DFT results

The nitrogen–zinc complex (N_O–Zn_Al) in alpha-aluminum(III) oxide (#167) (charge +1, spin 1/2, about C1 symmetry, nucleus: Al with 5 O at 1.85 to 1.96 Å and 1 N at 1.94 Å, 1.94 Å from the atom with the most spin) was studied in r²SCAN on HSE06 geometries (remark: this charge is never the stable one; the isotropic part lacks core polarization), where its isotropic component of the aluminum-27 hyperfine interaction equals -16.0 MHz and its ²⁷Al anisotropic hyperfine constant b (A∥ = a + 2b) equals 1.77 MHz.
A rhenium atom occupying an aluminum lattice site in wurtzite aluminium nitride (#186) (charge -1, spin 5/2, about C3v symmetry, nucleus: Al with 4 N at 1.85 to 1.90 Å, 3.22 Å from the atom with the most spin, mean of 3 alike) was studied in DD-PBE0 on HSE06 geometries (remark: the isotropic part lacks core polarization), where its isotropic component of the aluminum-27 hyperfine interaction equals 5.99 MHz and its ²⁷Al anisotropic hyperfine constant b (A∥ = a + 2b) equals 0.58 MHz.